We ran PET-MAD-S 1.6 (machine-learned potential) on ordered Sr0.5Ca1.5Cu in #99 and found that its atomic volume is 29.9 Å³/atom.

When ordered In0.6Al0.4P0.4As0.6 in #44 is calculated with BLYP, the atomic volume is 27.5 Å³/atom.